First-principles data

β-tridymite SiO2 (P63/mmc), -1% biaxial strain in the (0001) plane
functional: DFT-PBEsol
theoretical VBM–CBM gap: 5.45 eV
measured: unstrained SiO2 (phase not stated): band gap = 9.0 eV (300 K)

Cd2SeSO6 (Pm), on the lattice of Pb2SeSO6
functional: DFT-r2SCAN
theoretical VBM–CBM gap: 2.41 eV

ZnInGaTe4 (C2)
functional: HSE06@PBE
theoretical VBM–CBM gap: 1.64 eV

La2ScBiO6 (Fm-3m)
functional: LDA (VWN)
theoretical VBM–CBM gap: 0.20 eV

scandium sesquiselenide (Sc2Se3) (Pnma), +2% biaxial (100) strain at constant perpendicular cell length
functional: PBE0
theoretical VBM–CBM gap: 1.84 eV
measured: unstrained Sc2Se3 (Fddd): band gap = 2.13 eV

ordered GeS0.25Se0.5Te0.25 (Cm)
functional: DFT-PBE
theoretical VBM–CBM gap: 0.63 eV

thallous bromide (TlBr), two-dimensional structure
functional: DFT-PBE
theoretical VBM–CBM gap: 3.00 eV

WGeSiO6 (P2), at p = 6 GPa
functional: DFT (LDA)
theoretical VBM–CBM gap: 2.46 eV

GeCSi10 (Cm), under +2.25% shear between [010] and [001]
functional: DFT-PBE
remark: doubtful: the gap is so narrow that the bands may be crossed or inverted
theoretical VBM–CBM gap: 0.06 eV

ordered SnCdSe1.5Te0.5 (Pmmm)
functional: DFT-PBE
theoretical VBM–CBM gap: 0.00 eV

tantalum(V) oxide (Ta2O5) (C2/m), +1.6% [010] uniaxial strain, lateral dimensions fixed
functional: HSE06@PBE
theoretical VBM–CBM gap: 4.93 eV
measured: unstrained Ta2O5 (phase not stated): band gap = 4.0 eV

ordered Ga0.5Al1.5BN3 (P3m1), at p = 12 GPa
functional: GW (G0W0 from PBE)
theoretical VBM–CBM gap: 5.11 eV